Simulation summary

| crystal | space group | functional | result | experiment |
|---|---|---|---|---|
| BaCu2O2 | I41/amd | r2SCAN+U | density 5.99 g/cm³ | - |
| As<sub>2</sub>Te<sub>2</sub>Se | C2/m | r2SCAN+D4 | density 5.73 g/cm³; energy above competing phases -4 meV/atom | - |
| TiPt<sub>5</sub>Zn<sub>2</sub> | P4/mmm | r2SCAN | density 16.39 g/cm³; energy above competing phases 8 meV/atom; cohesive energy 5.27 eV/atom; states at Fermi level 0.23 per eV per atom | - |
| Co<sub>6</sub>C<sub>9</sub>Te<sub>8</sub> | P-3m1 | r2SCAN | density 6.31 g/cm³; energy above competing phases 80 meV/atom; cohesive energy 5.01 eV/atom; states at Fermi level 0.28 per eV per atom | - |
| ZnGa<sub>4</sub>ON<sub>4</sub> | R3m | r2SCAN | density 6.01 g/cm³; energy above competing phases 7 meV/atom; cohesive energy 4.30 eV/atom | - |
| ZrTiO4 | Pc | r2SCAN+rVV10 | density 5.17 g/cm³; energy above competing phases 16 meV/atom; cohesive energy 7.29 eV/atom | ZrTiO4 (orthorhombic, Pbcn): density 5.15 g/cm³ (theoretical density from unit cell) |
| GaGe<sub>2</sub>SbTe<sub>6</sub> | P312 | r2SCAN+rVV10 | density 5.84 g/cm³; energy above competing phases 35 meV/atom; cohesive energy 3.03 eV/atom | - |
| TaIrAl | Cmcm | r2SCAN | density 14.50 g/cm³; energy above competing phases 100 meV/atom; cohesive energy 6.90 eV/atom; states at Fermi level 0.63 per eV per atom | - |
| La2MgC4 | P4/mbm | r2SCAN | density 5.36 g/cm³; energy above competing phases 108 meV/atom; cohesive energy 5.89 eV/atom; states at Fermi level 0.29 per eV per atom | - |
| zinc-blende MnTe | - | r2SCAN | density 4.83 g/cm³; energy above competing phases 21 meV/atom; cohesive energy 3.34 eV/atom | MnTe (P63/mmc): cohesive energy 585 kJ/mol (heats of formation); MnTe (hexagonal, P63/mmc): density 6 g/cm³ (298 K) |
| GaAl2C | P3m1 | r2SCAN | density 4.05 g/cm³; cohesive energy 4.47 eV/atom; states at Fermi level 0.138 per eV per atom | - |
| Na<sub>3</sub>Nb<sub>2</sub>VTe<sub>6</sub> | P6<sub>3</sub>/mcm | r2SCAN+rVV10 | density 5.84 g/cm³; cohesive energy 3.80 eV/atom | - |
| Ba<sub>3</sub>Nb<sub>6</sub>Si<sub>4</sub>O<sub>26</sub> | P31m | r2SCAN | density 4.51 g/cm³; energy above competing phases -17 meV/atom; cohesive energy 6.63 eV/atom | - |
| TaMoN | P4/nmm | PBEsol | density 13.27 g/cm³; energy above competing phases 1 meV/atom; states at Fermi level 0.24 per eV per atom | - |
| Sr<sub>11</sub>O<sub>8</sub> | R-3m | r2SCAN+rVV10 | density 4.45 g/cm³; energy above competing phases 68 meV/atom; cohesive energy 4.82 eV/atom; states at Fermi level 0.20 per eV per atom | - |
| Pd<sub>3</sub>CuIn<sub>4</sub> | Im-3m | r2SCAN | density 10.13 g/cm³; energy above competing phases 84 meV/atom; cohesive energy 3.63 eV/atom; states at Fermi level 0.25 per eV per atom | - |
| MgVRu<sub>2</sub> | Fm-3m | r2SCAN | density 8.36 g/cm³; energy above competing phases 90 meV/atom; cohesive energy 4.95 eV/atom; states at Fermi level 0.83 per eV per atom | - |
| TlCoPO<sub>4</sub> | P2<sub>1</sub> | r2SCAN+U | density 5.61 g/cm³; energy above competing phases -13 meV/atom | - |
| LiPd<sub>2</sub>Cu<sub>2</sub> | R-3m | r2SCAN | density 8.99 g/cm³; energy above competing phases 18 meV/atom; cohesive energy 3.74 eV/atom; states at Fermi level 0.24 per eV per atom | - |
| Y<sub>2</sub>BiThO<sub>4</sub> | P4/mmm | r2SCAN | density 7.78 g/cm³; energy above competing phases 18 meV/atom; cohesive energy 6.87 eV/atom; states at Fermi level 0.08 per eV per atom | - |
| NO<sub>3</sub>Br | P2<sub>1</sub>/m | rev-vdW-DF2 | density 2.61 g/cm³; energy above competing phases 69 meV/atom | - |
| MgP2 | Pna21 | r2SCAN+rVV10 | density 2.08 g/cm³; energy above competing phases 78 meV/atom; cohesive energy 3.43 eV/atom | - |
| TiNb2S9 | P21/m | vdW-DF-cx | density 4.10 g/cm³; energy above competing phases 18 meV/atom; states at Fermi level 0.22 per eV per atom | - |
| PtTe | R-3m | r2SCAN+D4 | density 11.19 g/cm³; energy above competing phases 149 meV/atom; states at Fermi level 0.50 per eV per atom | - |
| CuO | P2/m | r2SCAN+U | density 6.31 g/cm³; energy above competing phases 29 meV/atom | CuO (C2/c): density 6.4 g/cm³ (293 to 298 K) |
| GdCr<sub>2</sub>SbO<sub>6</sub> | Pc | r2SCAN | density 6.98 g/cm³; energy above competing phases 104 meV/atom; cohesive energy 5.51 eV/atom | - |
| Ga<sub>13</sub>O<sub>6</sub>Se<sub>9</sub> | C2 | r2SCAN | density 5.01 g/cm³; energy above competing phases 64 meV/atom; cohesive energy 3.87 eV/atom | - |
| Al<sub>3</sub>BC | Pnma | r2SCAN | density 2.86 g/cm³; energy above competing phases -75 meV/atom; cohesive energy 5.11 eV/atom | - |
| DyTa<sub>4</sub>Hg<sub>5</sub> | Cmmm | r2SCAN | density 15.27 g/cm³; energy above competing phases 281 meV/atom; states at Fermi level 0.69 per eV per atom | - |
| Sc<sub>4</sub>As<sub>3</sub>Se | Pm-3m | r2SCAN+rVV10 | density 4.97 g/cm³; energy above competing phases 8 meV/atom; cohesive energy 5.30 eV/atom; states at Fermi level 0.23 per eV per atom | - |
| Rh3Sn2Bi | P6/mmm | r2SCAN | density 10.49 g/cm³; energy above competing phases 60 meV/atom; cohesive energy 4.52 eV/atom; states at Fermi level 0.42 per eV per atom | - |
| V<sub>2</sub>O<sub>5</sub> | C2/m | r2SCAN+U+rVV10 | density 3.46 g/cm³ | V2O5 (rhombic, Pmmn): density 3.357 g/cm³ (291 K) |